Simulation summary

| compound | symmetry | system | theory | result |
|---|---|---|---|---|
| triclinic hafnium tantalum carbide (Hf3Ta4C7) | #2 | - | OFR2 | DOS within ~0.4 eV of EF 0.272 states/eV per atom |
| rhombohedral Ba-Au-Cu compound Ba2AuCu | #160 | (11-20) surface plane, film thickness 9.1 Å | PBEsol | DOS within ~0.2 eV of EF 0.706 states/eV per atom |